First-principles data

Q: What does r2SCAN+rVV10 give for a gain peak (mostly the C-H stretch of CH3 bonded to N) in the infrared difference spectrum (after less before, reacting groups only, field normal to the surface, 20 cm-1 line width) of the step Hf-O-H* + Hf(NMe2)4 → Hf-O-Hf(NMe2)3* + HNMe2 (earlier: HfCl4 binds at O-H and loses Cl as HCl, then H2O replaces the grafted group's Cl with OH, releasing HCl (three times)) on OH-terminated α-cristobalite SiO2(101) with 4.9 single Si-OH groups per nm² (simulation cell of 1.6 nm²) (remark: not checked against measurements; the product may have lower forms)?
A: The IR intensity gain per cell, expressed as a single line of equal peak height is 23 km/mol.

Task: estimate the hybrid DFT (HSE06) result for Mg on Hf's site next to Ta on Hf's site in HfZrO4 (Pc) (polar orthorhombic phase, Hf and Zr in alternate (001) planes, charge 0, spin 1/2, about C1 symmetry, nucleus: Hf with 7 O at 2.02 to 2.27 Å, 2.27 Å from the atom with the most spin) (remark: the isotropic part lacks core polarization).
Answer: ¹⁷⁷Hf Fermi contact hyperfine interaction -15.2 MHz and ¹⁷⁷Hf dipolar HFC A_dip (A∥ = A_iso + 2A_dip) -0.81 MHz